Calculated properties

According to PET-OMAD-S (machine-learned potential), TiCu₂(100) (Cmcm) (11.8 Å thin film) has a surface energy σ of 2.20 J/m2.
At the AM05 level, the (001) surface of Sc3As2S (Immm) (11.3 Å film) (remark: doubtful: it includes the strain energy of another functional's geometry) shows a surface energy σ of 1.51 J/m2.
At the hybrid DFT (HSE06) level, Rh₂Sn₃(112̄0) (P6₃/mmc) (6.3 Å thin film) (remark: doubtful: it includes the strain energy of another functional's geometry) shows a surface energy σ of 1.19 J/m2.
According to r2SCAN+D4+SOC, Na₂ThP₂(101̄1) (P3̄m1) (10.1 Å thin film) (remark: doubtful: it includes the strain energy of another functional's geometry) has a surface energy σ of 0.62 J/m2.
At the SOGGA level, the (110) surface of Sc2TiZn3 (P4/mmm) (13.7 Å film) (remark: doubtful: it includes the strain energy of another functional's geometry) shows a surface energy σ of 1.70 J/m2.
According to HISS, Cu₃InSe₄(100) (I4̄2m) (14.0 Å thin film) (remark: doubtful: it includes the strain energy of another functional's geometry) has a surface energy σ of 0.69 J/m2.
At the DFT (r2SCAN) level, LaPdNiGe₂(100) (P4/nmm) (8.4 Å thin film) shows a surface energy σ of 1.24 J/m2.
At the DFT-LDA level, RhPt₃(111) (Pm3̄m) (9.0 Å thin film) (remark: doubtful: it includes the strain energy of another functional's geometry) shows a surface energy σ of 2.20 J/m2.
At the mBEEF level, Ag₂PdO₂(110) (C2/m) (11.3 Å thin film) (remark: doubtful: it includes the strain energy of another functional's geometry) shows a surface energy σ of 1.12 J/m2.
According to MACE-MPA-0 (machine-learned potential), CaZnO₂(101̄0) (P3₁21) (11.0 Å thin film) has a surface energy σ of 0.94 J/m2.
According to DFT (PBEsol), the (100) surface of Ca4GeS5 (I4) (13.3 Å film) has a surface energy σ of 0.60 J/m2.
At the DFT (r2SCAN) level, AgAl₃(100) (P4/nmm) (12.9 Å thin film) shows a surface energy σ of 0.98 J/m2.
At the PET-OMat-S (machine-learned potential) level, the (11-20) surface of Co2Pd2Ni (R3m) (3.9 Å film) shows a surface energy σ of 1.83 J/m2.
At the DFT (r2SCAN) level, Sc₂TiB₆(101̄0) (P6/mmm) (18.5 Å thin film) shows a surface energy σ of 3.05 J/m2.
At the r2SCAN+D3(BJ) level, BaPdO₃(010) (C2/m) (8.4 Å thin film) shows a surface energy σ of 1.01 J/m2.
At the DFT (PBEsol) level, TiBi₂(010) (Fddd) (7.6 Å thin film) shows a surface energy σ of 0.90 J/m2.
At the hybrid DFT (HSE06) level, Ag₆ZnGa₅(010) (C2/m) (4.4 Å thin film) (remark: doubtful: it includes the strain energy of another functional's geometry) shows a surface energy σ of 0.82 J/m2.
According to DFT (PBEsol), Rh₂NiAl₃(110) (P4/mmm) (6.3 Å thin film) has a surface energy σ of 1.93 J/m2.
At the DFT (r2SCAN) level, UWC₂(100) (Pnma) (11.2 Å thin film) shows a surface energy σ of 3.54 J/m2.
At the MACE-MPA-0 (machine-learned potential) level, NaPbIrH₆(110) (F4̄3m) (10.4 Å thin film) shows a surface energy σ of 0.21 J/m2.
At the DFT (r2SCAN) level, ScPt₂Si(010) (Cmcm) (4.9 Å thin film) shows a surface energy σ of 1.91 J/m2.
According to AM05, the (100) surface of LaFeGe3 (I4mm) (4.3 Å film) (remark: doubtful: it includes the strain energy of another functional's geometry) has a surface energy σ of 1.22 J/m2.
According to DFT (r2SCAN), Ga₅NPAs₃(100) (Imm2) (7.6 Å thin film) has a surface energy σ of 0.67 J/m2.
According to DFT (PBEsol), YInSe₃(010) (P2₁/m) (8.3 Å thin film) has a surface energy σ of 0.44 J/m2.
At the MACE-MPA-0 (machine-learned potential) level, ZrNbMn₂(110) (P4/mmm) (6.5 Å thin film) shows a surface energy σ of 1.81 J/m2.
At the DFT (PBEsol) level, the (100) surface of Fe3Al2 (Fdd2) (4.3 Å film) (remark: doubtful: the cell's symmetry or starting geometry may have kept it from a lower structure) shows a surface energy σ of 2.07 J/m2.
According to PBEsol+SOC, CeCuOTe(100) (P4/nmm) (6.0 Å thin film) has a surface energy σ of 0.73 J/m2.
At the DFT (PBEsol) level, a (100)-oriented surface of rammelsbergite (NiAs₂) (4.7 Å thin film) shows a surface energy σ of 1.59 J/m2.
According to hybrid DFT (HSE06), YSc₅P₆(010) (C2/m) (5.6 Å thin film) (remark: doubtful: it includes the strain energy of another functional's geometry) has a surface energy σ of 1.81 J/m2.
At the PET-OMAD-S (machine-learned potential) level, LaAg₂Sn₂(100) (I4/mmm) (4.5 Å thin film) shows a surface energy σ of 0.88 J/m2.
At the DFT (r2SCAN) level, Ru₃CoNiAl₅(110) (P4mm) (8.3 Å thin film) (remark: doubtful: it includes the strain energy of another functional's geometry) shows a surface energy σ of 2.32 J/m2.
At the DFT (r2SCAN) level, LaVO₄(001) (I4₁/a) (5.9 Å thin film) shows a surface energy σ of 0.70 J/m2.